Calculations on BaSrHf2O6 [P4/mmm] (on the lattice of BaSrTi2O6) with DFT (LDA) yield a calculated smallest direct gap of 3.674 eV.